Simulation summary

1. gaseous Mo(tBu)Cl5, name: (tert-butyl)pentachloromolybdenum: G0W0@ωB97X-D3(BJ)//ωB97X-D3(BJ) (remark: not checked against measurements) negative of the energy of occupied level 25 relative to vacuum, counted from the highest, degenerate levels grouped 26.2 eV
2. gaseous Co(CO)(NO)(PMe3), name: carbonyl(nitrosyl)(trimethylphosphine)cobalt: G0W0@ωB97X-D3(BJ)//ωB97X-D3(BJ) (remark: not checked against measurements; spin-contaminated) negative of the energy of occupied level 25 relative to vacuum, counted from the highest, degenerate levels grouped 15.5 eV, negative of the energy of occupied level 26 relative to vacuum, counted from the highest, degenerate levels grouped 15.5 eV, negative of the energy of occupied level 27 relative to vacuum, counted from the highest, degenerate levels grouped 15.8 eV, negative of the energy of occupied level 28 relative to vacuum, counted from the highest, degenerate levels grouped 15.8 eV, negative of the energy of occupied level 29 relative to vacuum, counted from the highest, degenerate levels grouped 16.1 eV, negative of the energy of occupied level 30 relative to vacuum, counted from the highest, degenerate levels grouped 18.4 eV
3. gaseous In(iPr-fmd)2, name: bis(N,N'-diisopropylformamidinato)indium: G0W0@ωB97X-D3(BJ)//ωB97X-D3(BJ) (remark: not checked against measurements) negative of the energy of occupied level 25 relative to vacuum, counted from the highest, degenerate levels grouped 23.0 eV, negative of the energy of occupied level 26 relative to vacuum, counted from the highest, degenerate levels grouped 23.5 eV, negative of the energy of occupied level 27 relative to vacuum, counted from the highest, degenerate levels grouped 23.6 eV, negative of the energy of occupied level 28 relative to vacuum, counted from the highest, degenerate levels grouped 24.7 eV, negative of the energy of occupied level 29 relative to vacuum, counted from the highest, degenerate levels grouped 26.6 eV, negative of the energy of occupied level 30 relative to vacuum, counted from the highest, degenerate levels grouped 28.7 eV